| crystal | system | method | remark | thermochemical threshold energy at 0 K [eV] |
|---|---|---|---|---|
| gas-phase dissociative electron attachment e⁻ + c-Si6H12 → H11Si6 (SMILES [SiH]1[SiH2][SiH2][SiH2][SiH2][SiH2]1) + H⁻ | parent molecule: cyclohexasilane | CCSD(T)//ωB97X-D3(BJ) | not checked against measurements | 2.89 |
| gas-phase dissociative electron attachment e⁻ + RuCpH(CO)2 → RuCpH(CO)⁻ + CO | - | ωB97M-V//ωB97X-D3(BJ) | not checked against measurements | 0.90 |
| gas-phase DEA pathway from RhH(PF3) to the fragment anion PF3⁻ and its neutral counterpart RhH | - | ωB97M-V//ωB97X-D3(BJ) | not checked against measurements; unsure, as CCSD(T) disagrees | 2.27 |
| gas-phase dissociative ionization e⁻ + SnMe3(NHMe) → SnMe2(NHMe) + CH3⁺ + 2 e⁻ | - | r2SCAN-D4//ωB97X-D3(BJ) | not checked against measurements | 12.64 |
| dissociative attachment of an electron to an isolated Zr(SH) molecule yielding SH⁻ and atomic Zr | - | B2GP-PLYP-D3(BJ)//ωB97X-D3(BJ) | not checked against measurements; a ground state's spin is unsure; an atom's spin-orbit lowering may be too small; the neutral has a lower form | 1.28 |
| the gas-phase ion-pair formation e⁻ + HfF4(NCMe) → HfF4⁻ + MeCN⁺ + e⁻ | NCMe: acetonitrile | r2SCAN-D4//ωB97X-D3(BJ) | not checked against measurements | 12.06 |
| gas-phase dissociative ionization e⁻ + HfCl2(NEtMe) → HfCl(NEtMe)⁺ (rearranged) + Cl + 2 e⁻ | - | PBE0-D3(BJ)//ωB97X-D3(BJ) | not checked against measurements | 11.29 |
| dissociative ionization of gas-phase GaClBr2 by electron impact to give GaClBr⁺ + Br + 2e⁻ | - | CCSD(T)//ωB97X-D3(BJ) | not checked against measurements | 11.49 |
| dissociative ionization of gas-phase TiF3 by electron impact to give TiF2⁺ + F + 2e⁻ | - | ωB97M-V//ωB97X-D3(BJ) | not checked against measurements | 14.13 |
| dissociative ionization of gas-phase MoO2ClBr by electron impact to give MoO2Br⁺ + Cl + 2e⁻ | - | PBE0-D3(BJ)//ωB97X-D3(BJ) | not checked against measurements | 13.41 |
| dipolar dissociation (DD) channel e⁻ + TaOBr → Br⁻ + [TaO]⁺ + e⁻ (gas phase) | - | PBE0-D3(BJ)//ωB97X-D3(BJ) | not checked against measurements; a ground state's spin is unsure | 8.44 |
| gas-phase dissociative ionization e⁻ + MgCl(OEt) → MgCl + OEt⁺ (rearranged) + 2 e⁻ | - | r2SCAN-D4//ωB97X-D3(BJ) | not checked against measurements | 10.18 |
| gas-phase dissociative electron attachment e⁻ + MeCN → CMe⁻ + N | parent molecule: acetonitrile | ωB97M-V//ωB97X-D3(BJ) | not checked against measurements | 8.76 |
| gas-phase dissociative ionization e⁻ + Co(tmeda) → Co⁺ + tmeda + 2 e⁻ | tmeda: tetramethylethylenediamine | PBE0-D3(BJ)//ωB97X-D3(BJ) | not checked against measurements; a ground state's spin is unsure | 8.60 |
| process AuCl(C2H4)(g) + e⁻ → Au(C2H4)(g) + Cl⁺(g) + 2e⁻ | - | B2GP-PLYP-D3(BJ)//ωB97X-D3(BJ) | not checked against measurements | 17.36 |
| the gas-phase dissociative ionization e⁻ + GaHI → GaI⁺ + H + 2 e⁻ | - | r2SCAN-D4//ωB97X-D3(BJ) | not checked against measurements | 10.26 |
| the gas-phase dissociative electron attachment e⁻ + SbS → Sb + S⁻ | - | B2GP-PLYP-D3(BJ)//ωB97X-D3(BJ) | not checked against measurements | 1.58 |
| gas-phase ion-pair formation e⁻ + AlMe(NMe2) → Al(NMe2)⁺ + CH3⁻ + e⁻ | - | CCSD(T)//ωB97X-D3(BJ) | not checked against measurements | 9.49 |
| dipolar dissociation (DD) channel e⁻ + SiCl2I → I⁻ + [SiCl2]⁺ + e⁻ (gas phase) | - | B2GP-PLYP-D3(BJ)//ωB97X-D3(BJ) | not checked against measurements | 8.04 |
| gas-phase dissociative electron attachment e⁻ + InMe2(OMe) → InMe2 + OCH3⁻ | - | CCSD(T)//ωB97X-D3(BJ) | not checked against measurements | 1.94 |
| gas-phase dissociative ionization e⁻ + SiMe2F(NHSiMe3) → SiMe2F + NHSiMe3⁺ (rearranged) + 2 e⁻ | - | B2GP-PLYP-D3(BJ)//ωB97X-D3(BJ) | not checked against measurements | 10.73 |
| gas-phase dissociative electron attachment e⁻ + Zr(NEt2) → Zr⁻ + NEt2 | - | B2GP-PLYP-D3(BJ)//ωB97X-D3(BJ) | not checked against measurements; a ground state's spin is unsure; an atom's spin-orbit lowering may be too small | 3.31 |
| gas-phase dissociative electron attachment e⁻ + InMe2(NSi2H6) → InMe(NSi2H6) + CH3⁻ | - | r2SCAN-D4//ωB97X-D3(BJ) | not checked against measurements | 2.53 |
| the gas-phase dissociative electron attachment e⁻ + ReF4 → ReF3⁻ + F | - | r2SCAN-D4//ωB97X-D3(BJ) | not checked against measurements | 3.13 |